Calculated properties

HSE06@PBE gives the (11-20) surface of GaAlO3 in R3c (9.8 Å film) an electron affinity of 4.43 eV.
PBE predicts that CSi2 (110) in No. 74 (slab thickness = 6.4 Å) has an electron affinity of 4.86 eV.
PBE+D3 gives a free-standing 2D crystal of GeSSe in No. 156 (1-layer) (remark: doubtful) an electron affinity of 5.84 eV.
PBEsol gives the (11-20) surface of HgZnS2 in R3m (7.9 Å film) an electron affinity of 4.48 eV.
HSE06@PBE predicts that GeSiO4 (010) in No. 14 (slab thickness = 8.7 Å) has an electron affinity of 5.21 eV.
r2SCAN predicts that the (0001) surface plane of Sc2O3 (scandia) in No. 167 (slab thickness = 9.4 Å) has an electron affinity of 3.81 eV.
PBEsol predicts that rock-salt silver(I) chloride (001) in No. 225 (slab thickness = 11.1 Å) has an electron affinity of 4.63 eV. In the lab, AgCl (Fm-3m) shows an electron affinity of 3 eV.
rSCAN gives a (0001) film of SiO2 (about 7 Å thick, with S for the outermost O) an electron affinity of 4.15 eV.
rev-vdW-DF2 predicts that a free-standing 2D crystal of GeSb2SeTe3 in No. 160 (1-layer) (remark: doubtful) has an electron affinity of 5.03 eV.
rev-vdW-DF2 predicts that a free-standing 2D crystal of WMoTe3Se (remark: doubtful) has an electron affinity of 3.94 eV.
HSE06 gives LiMgH3 (11-20) in No. 161 (slab thickness = 9.9 Å) an electron affinity of 2.08 eV.
PBE gives the (100) surface of Cd3STe2 in I-4m2 (9.1 Å film) an electron affinity of 4.20 eV.
LDA predicts that a free-standing 2D crystal of WMoS2Se2 in No. 8 (1-layer) has an electron affinity of 4.18 eV.
LDA predicts that a sheet of 3R-MoSe2 in R3m (1 layer) has an electron affinity of 4.00 eV.
r2SCAN gives the (11-20) surface plane of BaS (barium sulphide) in No. 194 (slab thickness = 4.4 Å) an electron affinity of 1.99 eV. Measurements on BaS (cubic, Fm-3m) find an electron affinity of 0.84 eV (800 K).
HSE06 predicts that a (10-10) film of CdSe (about 11 Å thick, with Te for the outermost Se) has an electron affinity of 3.95 eV.